First-principles data

YRbO2 [R-3m, rhombohedral] was studied in hybrid DFT (HSE06), where its calculated least direct gap equals 5.34 eV and its calculated band gap with spin-orbit coupling equals 5.14 eV.
Within DFT (r2SCAN), GaSc3O [P63/mmc, hexagonal] is found to have a mean Bader basin volume (Sc) of 12.6 Å³, a mean Bader basin volume (Ga) of 33.7 Å³ and a mean Bader basin volume (O) of 11.3 Å³.
Within DFT (r2SCAN), GaZn3B6PO12 [R3m, rhombohedral] is found to have an electron mass (in the ab plane) of 0.73 m_e and an electron mass (along c) of 0.45 m_e.
SnGaLa2 [P21/m, monoclinic] was studied in DFT (r2SCAN), where its calculated band gap with spin-orbit coupling equals 0.00 eV.